Simulation summary

Calculations on Al₃In₃Sb₂As₄ (space group P3m1) (at p = 1 GPa) with r2SCAN meta-GGA yield a calculated min. direct gap of 0.632 eV.